DFT results

1. Sn3Se4S2 in P-1, sheet, 1 layer: r2SCAN+D3(BJ) electron affinity 5.17 eV
2. GeBi₂Te₄ in R3̄m, rhombohedral, nanosheet, 1-layer-thick film: rev-vdW-DF2 electron affinity 4.36 eV
3. InBiGaAlSb₄(100) surface in I4̄, tetragonal, 6.4 Å thick film: r²SCAN electron affinity 4.13 eV
4. SnGe in F-43m, (110) surface, 6.6 Å film, hydrogen-capped: GGA-PBE electron affinity 3.81 eV
5. hexagonal GaTe in P63/mmc, sheet, 2 layers: PBE+D3+SOC electron affinity 4.06 eV
6. ordered Si₀.₅Ge₀.₅(112̄0) surface in R3̄m, rhombohedral, 7.9 Å layer with hydrogen surface passivation: DFT-LDA electron affinity 3.60 eV
7. Sr2OS in R-3m, (11-20) surface, 5.9 Å film: HSE06@PBE electron affinity 2.13 eV
8. Sb₂SeTe₂ in R3m, rhombohedral, nanosheet, 1-layer-thick film: HSE06@PBE (remark: doubtful) electron affinity 4.34 eV